First-principles data

When a V_Te^0 center in L10 silver antimony telluride (Te-rich limit) is calculated with r2SCAN+rVV10, the energy of formation is 0.73 eV.

We ran r2SCAN meta-GGA on a V_Ni^0 center in half-Heusler ScNiSb (F-43m, #216) (Ni-rich limit) and found that its energy of formation is 1.03 eV.

We ran r2SCAN+rVV10 on a neutral Te vacancy in Ca10Sb2Te7 (I-4m2) (Te-rich) and found that its energy of formation is 4.44 eV.

We ran r2SCAN meta-GGA on a V_N^0 center in Li2MgHf2N4 (Pm, #6) (N-rich limit) and found that its energy of formation is 4.30 eV.

When a neutral C vacancy in V12Al3C8 (P63/mcm) (C-rich) is calculated with r2SCAN meta-GGA, the energy of formation is 1.74 eV.

We ran r2SCAN meta-GGA on a V_Fe^0 center in Mn2FeRh3 (P-3m1, #164) (Fe-rich limit) and found that its energy of formation is 3.14 eV.

When a neutral Pt vacancy in Ta5NbIr4Pt2Al4Sb2 (C2) (Pt-rich) is calculated with r2SCAN meta-GGA, the energy of formation is 4.34 eV.

When a V_O^0 center in Pr2MgPdO6 (P2_1/c, #14) (O-rich limit) is calculated with r2SCAN meta-GGA, the energy of formation is 3.06 eV.